r2SCAN meta-GGA gives the point defect Zn(Si) (6-fold site) in benitoite-type BaSi4O9 (1 in 8) a theoretical largest energy gap near the Fermi level of 4.848 eV and a theoretical E_gap (HOMO-LUMO) of 0.143 eV.
DD-r2SCANH gives a neutral O vacancy (site 8 of 8) in HfSn3O8 (Cm) (36-atom cell) a theoretical largest energy gap near the Fermi level of 3.312 eV and a theoretical E_gap (HOMO-LUMO) of 3.312 eV.